Computed values

Formula, Space group, System, Functional, Remark, Result
SrDy2O4, Pnma, at 300 K, r²SCAN, -, lattice thermal conductivity 4.5 W/(m K); isotopically pure lattice thermal conductivity 4.5 W/(m K); lattice thermal conductivity in 100 nm grains 3.2 W/(m K); lattice thermal diffusivity 1.9 mm²/s; isochoric heat capacity 2.40 MJ/(m³ K); heat capacity weighted anharmonic linewidth percent of frequency 2.7
rhombohedral PdPt₃Se₈, "R3̄m, no. 166", p-type carriers, r2SCAN + SOC, "The undoped crystal's own electrons and holes change the coefficient by 10 μV/K or more up to 10²⁰ per cm³ at 300 K, up to 10²⁰ at 600 K and up to 10²¹ at 900 K, and the second set's often at heavier doping and lower temperature too. Those values, of which some even have their sign reversed, hang on the overlap, and on giving electrons and holes the same relaxation time. r2SCAN can close a real gap. HSE06 gives these bands a gap of 0.06 eV", highest power factor over relaxation time (300 K) 7.1 ×10¹⁰ W/(m K² s); highest power factor over relaxation time (600 K) 19 ×10¹⁰ W/(m K² s); highest power factor over relaxation time (900 K) 25 ×10¹⁰ W/(m K² s)